First-principles data

Crystal & Symmetry & Functional & Result \\
\hline
CuCd2(AsO4)2 & P-1 & r2SCAN+U & energy above hull 0.0 meV/atom; density 5.31 g/cm³ \\
Mn2Ni3Si & P63/mmc, No. 194 & r2SCAN & formation energy -0.4 eV per atom \\
TiRhCuGa & F-43m, No. 216 & r2SCAN & volume 14 Å³ per atom \\
Y2RuPtAl4 & Amm2, No. 38 & r2SCAN & colour CIELAB (L*) 77; colour CIELAB (a*) 1; colour CIELAB (b*) 3; colour CIELAB (C*) 3 \\
Ba4Pt3Cu & Pmm2, No. 25 & r2SCAN & formation energy -0.7 eV per atom \\
Ca2MgAg4Zn3 & P-4m2 & r2SCAN & electrons per atom (filled shells, Ag 4d) 9.9; band centre from the Fermi level (filled shells, Ag 4d) -5.22 eV; electrons per atom (filled shells, Zn 3d) 10; band centre from the Fermi level (filled shells, Zn 3d) -7.53 eV \\
RbMnTiCl6 & C2/c & r2SCAN+U+rVV10 & field gradient Vzz (Rb) -2.82 ×10²¹ V/m²; field gradient's asymmetry (Rb) 0.16; quadrupole coupling size (Rb) 9.09 MHz; highest NQR line (Rb) 4.56 MHz; field gradient Vzz (Mn) 0.49 ×10²¹ V/m²; field gradient's asymmetry (Mn) 0.64 \\
YCo2Zn3 & Imma, No. 74 & r2SCAN & states at the Fermi level per eV per atom of its element (Y 4d) 0.67; states at the Fermi level per eV per atom of its element (Co 3d) 0.53; states at the Fermi level per eV per atom of its element (Zn 3d) 0.012 \\